First-principles data

CuAu [P-3m1]
functional: r²SCAN
in-plane ρλ product: 7.232 10⁻¹⁶ Ω m²
product of resistivity and electron mean free path along the c direction: 11.65 10⁻¹⁶ Ω m²

tetragonal ordered GaAs0.25P0.5Sb0.25 [I-4]
functional: BEEF-vdW
E_form: -0.31 eV per atom

wurtzite MgSe [P63mc]
functional: PET-MAD-S 1.6 (machine-learned potential)
volume per atom: 26.4 Å³ per atom

infinite-layer NiLaO2, biaxially strained by -3% in the (100) plane, cell otherwise fixed
functional: GGA-PBEsol
mean nearest-neighbour (NN) spacing: 2.049 Å
minimum distance from O to its nearest neighbors: 1.883 Å
distance from O to its farthest first-shell neighbor: 1.941 Å

monoclinic intermetallic Cu3AuAg8 [C2/m]
functional: EAM (force field)
remark: doubtful: the cell and its end members may not have kept one structure
ΔE_mix vs. Immm AuAg2 and Immm CuAg2: -0.794 meV atom⁻¹

cubic ordered Mg0.75Hg0.25S [P-43m], uniaxially strained by -1.5% along [001]
functional: MS0
E_strain: 0.569 meV atom⁻¹
σ_uniaxial (tensile > 0): -0.483 GPa

orthorhombic intermetallic ZrCu2Ni2Ga [Imm2], biaxially strained by +1% in the (001) plane, cell otherwise fixed
functional: HSE12
calculated band gap Eg: 0.00 eV

tetragonal intermetallic HfZrAg [I4mm]
functional: GGA-PBEsol
E_form: -0.13 eV per atom

monoclinic Ga3GeCN3 [Pm], pressure: 4.5 GPa
functional: BEEF-vdW
calculated band gap Eg: 2.07 eV

Sc3WRu4 [P4/mmm]
functional: SOGGA
E_form: -0.37 eV per atom

SrPd2Sn [C2/m]
functional: HSE
calculated band gap Eg: 0.00 eV

tetragonal intermetallic Mg3Y2Mn [P4/mmm]
functional: optB88-vdW
calculated band gap Eg: 0.00 eV

orthorhombic ordered AgSn0.5Ge0.5Te2 [Fmm2]
functional: HSE
volume per atom: 32.9 Å³ per atom

rhombohedral nickel gallium fluoride (NiGaF6) [R-3]
functional: HSE
remark: doubtful: a missing or small moment may come from starting with too little spin, or none
calculated band gap Eg: 1.94 eV

HfSe2Br2 [C2/m]
functional: rVV10
E_form: -1.20 eV per atom

trigonal cadmium tin selenide (CdSnSe) [P3m1]
functional: r²SCAN
E_form: -0.22 eV per atom

IrSi2 [I4/mcm]
functional: GGA-PBEsol
elastic stiffness c33: 437.9 GPa
elastic stiffness c44: 49.86 GPa
Poisson's ratio (Voigt–Reuss–Hill average): 0.330
speed of sound (longitudinal, polycrystalline): 5.802 km s⁻¹
transverse acoustic velocity vT in polycrystalline form: 2.925 km s⁻¹
Debye temperature from elastic constants: 403.5 K

Ta2TiN3 [P-62c]
functional: HISS+SOC
calculated band gap Eg: 0.00 eV

SnGe7Si4 [P1], -1.6% biaxial strain in the (001) plane
functional: r²SCAN
E_strain: 7.014 meV atom⁻¹
direction-averaged in-plane stress σip (positive for tension): -3.181 GPa

trigonal Pt2HfSe3Te3 [P3m1]
functional: rVV10
mean density of states in a window of roughly ±0.2 eV centred on EF: 0.286 states/eV per atom
G_VRH: 25.66 GPa
E_VRH: 64.38 GPa
elastic stiffness c11: 117.7 GPa
elastic stiffness c12: 34.19 GPa
elastic stiffness c13: 25.78 GPa

rhombohedral PbCaSSe [R3m]
functional: GGA-PBEsol
Debye temperature from elastic constants: 263.8 K

hexagonal sodium yttrium oxide (NaYO2) [P63/mmc]
functional: GGA-PBEsol
minimum optical phonon frequency ω_min at the Γ point (imaginary modes negative): 37.21 cm-1
direction-averaged optical dielectric constant: 3.623
direction-averaged n(0): 1.903
birefringence Δn (ne − no): -0.232

BaBe2PAs [I4mm]
functional: HSE
E_form: -0.79 eV per atom

RbNa2CuS2 [I4/mmm]
functional: HSE
minimum optical phonon frequency ω_min at the Γ point (imaginary modes negative): 11.76 cm-1